r2SCAN run on Ba2Sb2O5 in P21/c, +2% biaxial strain in the (001) plane, other dimensions held finished: average nearest-neighbor distance = 2.147 Å, shortest Sb–X distance (X in the first shell) = 1.965 Å, maximum distance from Sb to its first-shell neighbors = 2.121 Å